First-principles data

[optB86b-vdW on r2SCAN geometries] WSi2 in I4/mmm, Ta on W's site, rich limits set by the pure elements or spontaneous vacancies, ignoring other compounds (remark: not checked against measurements; may not be converged with the cell's size): heat of solution of bulk tantalum at the W-rich limit = -0.26 eV, heat of solution of bulk tantalum at the Si-rich limit = -1.18 eV
[PBEsol] monoclinic (P21/c) ZrO2 with Mo on 6.25% of the cation sites and compensating vacancies on 3.12% of the cation sites, stress-free, one quasi-random Zr29Mo2O64 cell: ⟨ε^S⟩, static relative permittivity = 21.7, minimum principal static dielectric constant (clamped, constant strain) = 18.5, intermediate principal value of the clamped static dielectric tensor = 22.9, largest principal static ε_r at constant strain = 23.8
[HSE06] beta-Si3N4 in P63/m, Os on Si's site, net spin 1 μB at charge -1 and 0 μB at charge -2, in a metastable form at charge -1 (remark: one charge is never the lowest (negative U); the spin is unsure): (2-/-) CTL above the VBM = 2.00 eV, (2-/-) CTL below the CBM = 3.77 eV
[HSE06 on r2SCAN+rVV10 geometries] AlN (wurtzite), Ca content 16.7% and Hf content 16.7% of cation sites, (0001) film at -3% biaxial strain, one quasi-random Al32Ca8Hf8N48 cell (remark: this method missed its lab check): computed E_g (counting any defect levels) = 3.0 eV
[r2SCAN+rVV10] polar orthorhombic (Pca21) ZrO2 with Ba on 3.12% of the cation sites and compensating vacancies on 1.56% of the O sites, (111) film at +1% biaxial strain, one quasi-random Zr31BaO63 cell: mass density = 5.960 g/cm^3, effective polar-mode frequency = 291 cm⁻¹
[rev-vdW-DF2] cyclo[C(CHCH3)CHCHCHCH] adsorbed on Ru(0001) (remark: this method missed its lab check): binding energy to the surface (negative if bound) = -3.75 eV, formation energy relative to CH4(g) and H2(g) = 4.52 eV
[RPBE ΔSCF on r2SCAN+rVV10 geometries] bare Ir(111), O atom (bonded to C and Al, and to Ir of the surface) of intact adsorbed AlMe2(OiPr), coverage 0.98 per nm² (remark: its lab check passed, but had no case like this; partly dissociated, with a bond stretched by over 18%): O 1s core-level binding energy relative to E_F (calibrated against one experimental peak) = 531.05 eV
[r2SCAN-D4/SMD//B3LYP-D4 with 12 explicit outer waters] [MoO2(C2O4)(H2O)2] = [MoO2(C2O4)(OH)(H2O)]⁻ + H⁺ in aqueous solution, ligand, in any protonation state: oxalate (remark: the same calculation in ωB97M-V/SMD missed its lab check; the method's mean absolute error on like measurements is 2.6 log units): acid ionization constant (pK_a) at 25 °C = -2.6
[r2SCAN+rVV10] bare NiAl (110) substrate, surface Ni atom (bonded to 6 Al and 4 Ni, and to Si of the adsorbate; 0.1 Å below the adsorbate-free surface's top heavy atom) beside reacted trisilylamine (split into H7NSi3 (on Al and Ni) and 2 × H (on Ni)), coverage 1.08 per nm² (remark: other products may be lower): smallest bonded Ni–Al distance = 2.43 angstrom, longest Ni–Al bond length = 2.58 angstrom, shortest Ni-Ni bond distance = 2.78 angstrom, longest Ni–Ni bond length = 2.90 angstrom, substrate–adsorbate bond distance d(Ni–Si) = 2.22 angstrom
[r2SCAN+rVV10] polar orthorhombic (Pca21) ZrO2 with Ga on 6.25% of the cation sites and compensating vacancies on 1.56% of the O sites, (001) film at -2% biaxial strain, one quasi-random Zr30Ga2O63 cell: effective coordination number of gallium = 5.2, average bond distance of Ga to its bonded neighbors = 1.963 angstrom, effective coordination number of zirconium = 6.7, average bond distance of Zr to its bonded neighbors = 2.127 angstrom, effective coordination number of oxygen = 3.4, average bond distance of O to its bonded neighbors = 2.116 angstrom
[r2SCAN] S substituting for Ti at the coincidence interface of C54 TiSi2(001) with Ru(0001), one solute atom per 0.79 nm², matched at 1:3 surface cells, rotated by 29.9°, Ru strained by 2% and 1.4%, with a the shortest axis and c the longest (remark: not checked against measurements; an idealized interface, with no sites tried inside the Ru): solute segregation energy to the energetically preferred site from a substitutional site in bulk TiSi2 (negative if bound) = -1.25 eV
[r2SCAN+rVV10//rev-vdW-DF2] CHOH* → CH* + OH* on Ru/Si-terminated RuSi(110) with the CsCl structure (remark: not checked against measurements): energy change of the surface reaction, each species adsorbed on its own = -0.54 eV
[ωB97M-V//ωB97X-D3(BJ)] gaseous Mo(O2CH)3⁺, cation of: tris(formato)molybdenum: spin multiplicity of the ground state = 3
[r2SCAN] coincidence interface of tetragonal WSi2(110) with Ta-terminated WC-type TaN(0001), matched at 4:9 surface cells, rotated by 0.2°, TaN strained by 3.1% and 2.3% (remark: an idealized interface): closest Si-N contact distance between the two sides of the interface = 3.71 angstrom, closest Si-Ta contact distance between the two sides of the interface = 2.53 angstrom, closest W-N contact distance between the two sides of the interface = 3.86 angstrom, closest W-Ta contact distance between the two sides of the interface = 2.58 angstrom
[r2SCAN] amorphous multicomponent oxide with In, Ga and Zn cations in a mole ratio of 2:1:1, In atom (bonded to 6 O; 2.22 Å from the defect) at an O vacancy (charge +2; the missing O was bonded to 4 In; nearest metals In at 2.1 Å, In at 2.2 Å, In at 2.6 Å, In at 2.9 Å and In at 3.5 Å) (remark: not checked against measurements; a learned potential made the glass; without the cell's charged background, about 0.2 eV higher per unit of positive charge; with the core hole its sign may differ): In 1s binding energy shift in the initial-state approximation, relative to the In mean in the pristine film = 0.33 eV, initial-state ΔBE(In 1s) vs. the same atom without the defect = 0.16 eV
[rev-vdW-DF2//r2SCAN+rVV10] SiMe4 adsorbed on 4H-SiC(0001), with one OH on each top Si atom, coverage 1.02 per nm², intact (remark: not checked against measurements; an idealized termination): ΔE_ads (negative means binding) = -0.31 eV
[HSE06 on r2SCAN geometries] low-density amorphous structure of InGaZnO4 at 5.24 grams per cubic centimetre, O atom (bonded to 2 In and 2 Zn at 1.99 to 2.63 Å), defect-free, quenched sample 7 (remark: such values missed their lab check; a learned potential made the glass): ¹⁷O quadrupole coupling constant (C_Q) = 2.19 MHz
[r2SCAN+rVV10] pseudomorphic Ni/Cu(100) (remark: this method missed its lab check on wetting): wetting energy per atom for monolayer 1 (relative to unstrained bulk metal, negative if wetting is favorable) = 0.40 eV, formation energy per atom of monolayer 2 relative to the unstrained bulk metal = -0.02 eV, formation energy per atom of monolayer 3 relative to the unstrained bulk metal = 0.03 eV, change in surface energy on adding the first monolayer, relative to the bulk metal = 1.02 J m⁻², −E_ads per atom for the first monolayer, relative to free atoms (positive = bound) = 4.44 eV, ΔE_bury per atom (first ML beneath one substrate layer) = -0.27 eV
[PBE0-D3(BJ)//ωB97X-D3(BJ)] fragmentation of vapor-phase HfH3(SH) on electron capture into a structurally rearranged HfH2(SH)⁻ ion and a neutral hydrogen atom (remark: not checked against measurements): thermodynamic threshold energy at 0 K = -0.07 eV
[r2SCAN+rVV10] Ge(100)-(2×1) surface made up of H–Ge–Ge–OH dimers with all OH groups on one side of the row, band of the antisymmetric C-H stretch of CH3 bonded to N (the higher in wavenumber of 2 such; 3 modes per cell) at the reacting site after the step O-H* + Hf(NMe2)4 → O-Hf(NMe2)3* + HNMe2, 1.3 nm² cell (remark: the product may have lower forms): mean bond length ⟨r⟩ of the stretching bonds = 1.094 angstrom, Cartesian spring constant between the bonded atoms along the internuclear axis = 29.6 eV/Å²
[r2SCAN+rVV10] La-doped wurtzite GaN with La on 8.33% of cation sites, (0001) film at -3% biaxial strain, one quasi-random Ga44La4N48 cell (remark: not checked against measurements): a lattice parameter = 3.151 angstrom, lattice constant c = 5.351 angstrom
[LAK on r2SCAN geometries] amorphous In-Ga-Zn oxide (In:Ga:Zn = 1:3:6), In atom (bonded to 6 O; 3.78 Å from the defect) at an O vacancy holding one H (charge -1; as H on metal; the missing O was bonded to 1 In, 1 Ga and 2 Zn; nearest metals Ga at 1.9 Å, Zn at 2.0 Å, Zn at 2.3 Å, In at 2.9 Å and Zn at 3.5 Å) (remark: such values missed their lab check, which had only other elements; a learned potential made the glass; it may ionize in a larger cell; metals trap two of the electrons, and in HSE06 such forms are almost never as stable as charge +1; the sign means little, as η is near 1): quadrupole coupling constant C_Q of ¹¹⁵In = 191 MHz
[binary-encounter-Bethe (BEB) theory on Hartree-Fock orbitals with an ωB97M-V threshold] gaseous AlH3(C2H4), name: (ethylene)trihydridoaluminium (remark: not checked against measurements): Maxwellian EII rate coefficient at kT_e = 2 eV = 3.1e-16 m³/s, Maxwellian EII rate coefficient at kT_e = 3 eV = 2.5e-15 m³/s, Maxwellian EII rate coefficient at kT_e = 5 eV = 1.6e-14 m³/s, Maxwellian EII rate coefficient at kT_e = 10 eV = 7.6e-14 m³/s
[r2SCAN] C_Si near the interface of SiO2 with the polar (0001) and (000-1) faces of 4H-SiC, 1.4 Å into the 4H-SiC from interface 2, the C face, (000-1), of 4H-SiC against SiO2, at a site bonded to 4 C (remark: one site in one model; one charge is only metastable; includes a wider rearrangement of the stack; the same calculation in HSE06 missed its lab check): position of the 0/-2 charge transition level relative to the valence-band maximum of 4H-SiC = 2.94 eV, position of the -1/-2 charge transition level relative to the valence-band maximum of 4H-SiC = 2.89 eV